First-principles data

Q: What does HSE12 give for the (110) face of tetragonal AlInN$_{4}$Sc$_{2}$ in P4/mmm (4.4 Å film)?
A: The calculated electronic band gap is 1.8 eV.

Task: estimate the BEEF-vdW result for orthorhombic AlCoLuNiZr in Pmm2.
Answer: D(E) averaged from about 0.4 eV below to about 0.4 eV above E$_{F}$ 0.899 states/eV per atom

Task: estimate the HSE06 result for the (100) face of orthorhombic FeO$_{3}$Y in Pnma (8.3 Å film) (remark: doubtful: it includes the strain energy of another functional's geometry).
Answer: surface energy γ 0.7 J m⁻²

Task: estimate the HSE06 result for the (100) face of orthorhombic Ge$_{2}$PtRh in Pmn2$_{1}$ (9.1 Å film).
Answer: WF 4.7 eV

Task: estimate the GGA-PBEsol result for a vanadium substitutional on tin in triclinic Ag$_{2}$S$_{3}$SeSnSr in P1 (1 in 4).
Answer: substitutional energy -0.6 eV

Task: estimate the r²SCAN+SOC result for the (100) surface of KTlS in P21/m (5.6 Å film).
Answer: electron affinity χ 1.7 eV

Q: What does r²SCAN give for a neutral missing gallium atom (V$_{\mathrm{Ga}}$) (site 1 of 3) in orthorhombic Ba$_{2}$Ga$_{4}$Pd$_{3}$Sn in C222 (30-atom cell)?
A: The mean radial displacement of the defect's first coordination shell (positive outward) is 0.107 Å and the maximum displacement of a host atom from its unrelaxed position is 0.186 Å.

Task: estimate the optPBE-vdW result for an arsenic substitutional on nitrogen (As$_{\mathrm{N}}$) (4-fold site) in tetragonal N$_{5}$Ta$_{4}$ in I4/m (1 in 20).
Answer: substitutional energy 4.8 eV

Task: estimate the PBEsol+D3(BJ) result for tetragonal AgBa$_{2}$O$_{6}$Sb in I4/m.
Answer: modulus of rigidity (Hill average) 38.52 GPa, Hill-averaged Young's modulus 104.6 GPa, elastic stiffness c11 211.5 GPa, elastic stiffness c12 92.43 GPa, elastic stiffness c13 96.89 GPa and elastic stiffness c33 133.3 GPa

Q: What does mBEEF give for a sulfur substitutional on arsenic (S$_{\mathrm{As}}$) (next to 3 Al and 1 In) in triclinic Al$_{4}$As$_{3}$In$_{2}$Sb$_{3}$ in P1 (1 in 6)?
A: The calculated max. energy gap near E$_{F}$ is 0.295 eV and the calculated E$_{gap}$ (HOMO-LUMO) is 0.000 eV.

Q: What does GGA-PBEsol give for a niobium substitutional on tungsten (Nb$_{\mathrm{W}}$) (next to 3 Ge and 7 Si) in orthorhombic GeSi$_{5}$W$_{3}$ in Fmm2 (16.7% Nb)?
A: The D(E) averaged from about 0.4 eV below to about 0.4 eV above E$_{F}$ is 0.220 states/eV per atom.

Task: estimate the rVV10 result for a neutral missing platinum atom (V$_{\mathrm{Pt}}$) (site 1 of 3) in rhombohedral Pd$_{3}$Pt$_{5}$ in R$\bar{3}$m (32-atom cell, Pd-rich) (remark: doubtful: it includes the strain energy of another functional's geometry).
Answer: E$_{f}$ 0.7 eV

Task: estimate the LDA result for rhombohedral GaIn$_{6}$P$_{6}$Sn in R3 (far pair).
Answer: calculated max. energy gap near E$_{F}$ 0.209 eV and calculated E$_{gap}$ (HOMO-LUMO) 0.000 eV

Q: What does HISS give for tetragonal HfMn$_{2}$Pt$_{9}$ in P4/mmm?
A: The D(E) averaged from about 0.4 eV below to about 0.4 eV above E$_{F}$ is 0.359 states/eV per atom, the spin polarization P close to the Fermi level is 1.25 % and the largest local magnetic moment (spin contribution) is 4.441 μ_B.

Q: What does GGA-PBEsol give for orthorhombic CaIrO$_{3}$ in Pnma?
A: The heat of formation is -1.7 eV per atom.

Task: estimate the rVV10 result for an ultrathin sheet of rhombohedral I$_{2}$La$_{2}$Pb in R$\bar{3}$m (1 layer).
Answer: heat of formation -1.3 eV per atom